We ran LAK on r2SCAN geometries on an O atom (bonded to 1 In, 1 Ga and 1 Zn; 3.59 Å from the defect) at an O vacancy (charge 0; the missing O was bonded to 3 In and 1 Zn; nearest metals Zn at 1.7 Å, In at 1.8 Å, In at 2.6 Å, In at 3.1 Å and In at 3.3 Å) in a-InGaZnO4 (cooling rate 3 K/ps) (remark: such values missed their lab check; a learned potential made the glass) and found that its quadrupole coupling C_Q of ¹⁷O is 4.96 MHz.
We ran r²SCAN on an O atom (bonded to 1 In and 2 Ga; 1.79 Å from the defect) at an O vacancy (charge +2; the missing O was bonded to 1 In and 2 Ga; nearest metals In at 1.8 Å, Ga at 1.9 Å, Ga at 2.2 Å, Ga at 3.5 Å and Zn at 3.7 Å) in amorphous In-Ga-Zn oxide (In:Ga:Zn = 1:2:1) (remark: such values missed their lab check; a learned potential made the glass; includes a lasting rearrangement of the glass) and found that its quadrupole coupling C_Q of ¹⁷O is 5.55 MHz and its field-gradient asymmetry η is 0.31.